Calculated properties

We ran r2SCAN on orthorhombic SrLaGa3O7 in Cmm2 (remark: signs depend on the cell's orientation) and found that its piezoelectric charge coefficient d15 is -12.8 pC/N, its piezoelectric charge coefficient d24 is 7.4 pC/N, its piezoelectric charge coefficient d31 is -0.5 pC/N, its piezoelectric charge coefficient d32 is 1.0 pC/N and its piezoelectric charge coefficient d33 is 0.8 pC/N.